| Crystal | Case | Method | Remark | Result |
|---|---|---|---|---|
| acid ionization of [Ru(C6H5N3)(H2O)5]³⁺ in water to H⁺ and the conjugate base [Ru(C6H5N3)(OH)(H2O)4]²⁺ | ligand, in any protonation state: benzotriazole | r2SCAN-D4/SMD//B3LYP-D4 with 12 explicit outer waters | the same calculation in ωB97M-V/SMD missed its lab check; the method's mean absolute error on like measurements is 2.6 log units; a structure keeps a stray imaginary mode | pK_a at 25 °C -4.7 |
| [Pb(C3H4N2)(H2O)4]²⁺ = [Pb(C3H4N2)(OH)(H2O)2]⁺ + H2O + H⁺ (aqueous) | ligand, in any protonation state: pyrazole | LC-ωPBE-D3(BJ)/SMD//B3LYP-D4 with no outer waters and a literature proton hydration energy | the same calculation in ωB97M-V/SMD missed its lab check; the method's mean absolute error on like measurements is 4.1 log units | pK_a at 25 °C 5.3 |
| acid ionization of [Ru(NH3)4(H2O)2]³⁺ in water to H⁺ and the conjugate base [Ru(NH3)4(OH)(H2O)]²⁺ | - | r2SCAN-D4/SMD//B3LYP-D4 with no outer waters and a literature proton hydration energy | the same calculation in ωB97M-V/SMD missed its lab check; the method's mean absolute error on like measurements is 4.0 log units | pK_a at 25 °C -1.3 |
| the aqueous equilibrium [In(CH3N5)(OH)(H2O)4]²⁺ ⇌ [In(CH3N5)(OH)2(H2O)3]⁺ + H⁺ | ligand, in any protonation state: 5-aminotetrazolate | ωB97M-V/SMD//B3LYP-D4 with no outer waters and a literature proton hydration energy | this method missed its lab check; the method's mean absolute error on like measurements is 4.1 log units | pK_a at 25 °C 2.8; ΔG°_rxn(25 °C) 15.8 kJ mol⁻¹ |
| the aqueous equilibrium C5H6N⁺ ⇌ C5H5N + H⁺ | ligand, in any protonation state: pyridine | r2SCAN-D4/SMD//B3LYP-D4 with 12 explicit outer waters | the method's mean absolute error on like measurements is 2.0 log units | pK_a at 25 °C 3.9 |
| loss of H⁺ from [Si(H2SiO4)(OH)3]⁻ to give [SiO(H2SiO4)(OH)2]²⁻ in aqueous solution | ligand, in any protonation state: silicate | LC-ωPBE-D3(BJ)/SMD//B3LYP-D4 with no outer waters and a literature proton hydration energy | the same calculation in ωB97M-V/SMD missed its lab check; the method's mean absolute error on like measurements is 4.1 log units | pK_a at 25 °C 17.9 |
| aqueous ionization of [MoO2(OH)(H2O)3]⁺ to [MoO2(OH)2(H2O)] and H⁺ accompanied by H2O loss | - | ωB97M-V/C-PCM//B3LYP-D4 with no outer waters and a literature proton hydration energy | the same calculation in ωB97M-V/SMD missed its lab check | pK_a at 25 °C -9.9 |
| the aqueous equilibrium [TaO(OH)3(H2O)2] ⇌ [TaO(OH)4(H2O)]⁻ + H⁺ | - | r2SCAN-D4/SMD//B3LYP-D4 with no outer waters and a literature proton hydration energy | the same calculation in ωB97M-V/SMD missed its lab check; the method's mean absolute error on like measurements is 4.0 log units | pK_a at 25 °C 6.2 |
| [Al(OH)(H2O)5]²⁺ = [Al(OH)2(H2O)3]⁺ + H2O + H⁺ (aqueous) | - | PBE0-D3(BJ)/SMD//B3LYP-D4 with no outer waters and a literature proton hydration energy | the same calculation in ωB97M-V/SMD missed its lab check; the method's mean absolute error on like measurements is 4.1 log units | pK_a at 25 °C 1.1 |
| deprotonation of [Ni(C2H8N2)(H2O)4]²⁺ in water to give [Ni(C2H8N2)(OH)(H2O)3]⁺ and H⁺ | ligand, in any protonation state: ethylenediamine | ωB97M-V/C-PCM//B3LYP-D4 with no outer waters and a literature proton hydration energy | the same calculation in ωB97M-V/SMD missed its lab check | pK_a at 25 °C 10.2 |
| deprotonation of [In(OH)(H2O)5]²⁺ in water to give [In(OH)2(H2O)4]⁺ and H⁺ | - | DLPNO-CCSD(T)/CBS//B3LYP-D4 plus ωB97M-V/SMD solvation with no outer waters and a literature proton hydration energy | the same calculation in ωB97M-V/SMD missed its lab check; the method's mean absolute error on like measurements is 4.4 log units | pK_a at 25 °C 2.1 |
| loss of H⁺ from C2H4N4 to give C2H3N4⁻ in water | ligand, in any protonation state: 3-amino-1,2,4-triazole | PBE0-D3(BJ)/SMD//B3LYP-D4 with no outer waters and a literature proton hydration energy | the same calculation in ωB97M-V/SMD missed its lab check; the method's mean absolute error on like measurements is 3.8 log units | pK_a at 25 °C 17.8 |